Computed values

1. rhombohedral Ta3C2 [R3m]: PET-OMAD-S (machine-learned potential) elastic constant C44 46.46 GPa, Poisson's ratio (Hill average) 0.346, longitudinal speed of sound in a polycrystal 4.915 km/s, transverse speed of sound in a polycrystal 2.385 km/s, elastic Debye temperature 343.0 K
2. Pt2Mo-type VNi2, uniaxial strain ε = +2% along [100]: PET-OMAD-S (machine-learned potential) lowest optical phonon at the zone centre (negative if imaginary) 187.2 cm⁻¹
3. RuSi2 [Fm-3m]: PET-OMat-S (machine-learned potential) (remark: doubtful: the cell is unstable against strain in DFT) shear modulus (Hill average) 43.75 GPa, Young's modulus (Hill average) 120.8 GPa, elastic constant C11 214.8 GPa, elastic constant C12 145.2 GPa, elastic constant C44 51.01 GPa
4. TiVSi4 [Amm2]: LDA lattice constant a 3.527 Å, lattice constant b 3.432 Å, lattice constant c 12.97 Å, density 4.468 g/cm³, mean distance to the nearest neighbour 2.451 Å